Computed values

crystal	symmetry	theory	remark	enthalpy of formation [eV per atom]	expt.
PbZrCaSrO6	R3	SevenNet-0 (machine-learned potential)	-	-2.50	-
Na<sub>5</sub>F<sub>4</sub>Br	I4/m	r²SCAN+D3(BJ)	-	-2.67	-
Li<sub>4</sub>OI<sub>2</sub>	I4/mmm	AM05	-	-1.55	-
BaSnSeO<sub>6</sub>	P312	DFT-PBEsol	-	-1.63	-
K<sub>2</sub>TlPBr<sub>6</sub>	R-3	DFT-PBEsol	-	-1.09	-
TaNi<sub>2</sub>	Fd-3m	DFT-HSE06	-	-0.06	-
MoSnS<sub>3</sub>Se	C2/m	mBEEF	doubtful: it includes the strain energy of another functional's geometry	-0.35	-
Al<sub>5</sub>NAs<sub>4</sub>	Imm2	MACE-MPA-0 (machine-learned potential)	-	-0.52	-
GeSi<sub>9</sub>	Imm2	PET-OMAD-S (machine-learned potential)	-	0.00	-
titanite-type CaGe<sub>2</sub>O<sub>5</sub>	C2/c	DFT (LDA)	doubtful: it includes the strain energy of another functional's geometry	-2.42	-
Cu3Sb	I4/mmm	vdW-DF-cx	-	0.10	Cu3Sb (phase not stated): formation enthalpy -2.5 kcal/mol, or -0.0271 eV/atom (298 K)
TiNiSi<sub>4</sub>	P4/mmm	WC	doubtful: it includes the strain energy of another functional's geometry	-0.42	-
Ti<sub>2</sub>Zn	P6<sub>3</sub>/mmc	DFT (LDA)	-	-0.11	-
TaNb2MoCo2	Fmm2	DFT-r2SCAN	-	-0.08	-
WRu<sub>3</sub>N<sub>4</sub>	P3m1	AM05	doubtful: it includes the strain energy of another functional's geometry	0.26	-
BaHfAs<sub>2</sub>	R-3m	SCAN	doubtful: it includes the strain energy of another functional's geometry	-1.19	-